DFT results

| formula | space group | case | theory | result |
|---|---|---|---|---|
| KMo2F7 | C2 | - | r2SCAN+U | magnetic moment 0.00 μB/atom |
| Li6MgMoO6F2 | Fm-3m | - | DFT-r2SCAN | magnetic moment 0.00 μB/atom |
| TlMo3Te3 | P63/m | - | DFT-r2SCAN | bulk modulus 37 GPa |
| Gd3S5 | P1 | - | DFT-PBE | calculated band gap 0.83 eV |
| BaCuScS3 | Cmcm | - | r2SCAN+rVV10 | magnetic moment 0.00 μB/atom |
| LiH2PO4·H2O | P1 | gap: HSE06, wavelength: 589, thickness: 500 | r2SCAN+D4 with independent particles and HSE06's gap | electronic permittivity by independent particles 2.30 |
| half-Heusler LaPtBi | F-43m | - | DFT-r2SCAN | density 10.80 g/cm³; energy above competing phases -72 meV/atom; cohesive energy 5.13 eV/atom; states at Fermi level 0.01 per eV per atom |
| V3O4F2 | Pmn21 | - | r2SCAN+U | largest atomic moment 1.49 μB; magnetisation 0.61 T |
| fresnoite (Ba2TiSi2O8) | - | gap: G0W0, wavelength: 589, thickness: 500 | G0W0 from r2SCAN | calculated band gap by G0W0 to which the spectrum is moved 7.06 eV |
| TiSeS | P3m1 | - | HSE06+D3 | magnetic moment 0.00 μB/atom |
| Ra3Ba2Zr3O11 | P4/mmm | - | DFT-r2SCAN | volume 16.9 Å³/atom |
| MnNi2P | Cmcm | - | r2SCAN+rVV10 | largest atomic moment 3.39 μB; magnetisation 0.00 T; size of the spin polarisation at Fermi level 0.0 %; lead of parallel spins over the best other order -68 meV per magnetic atom |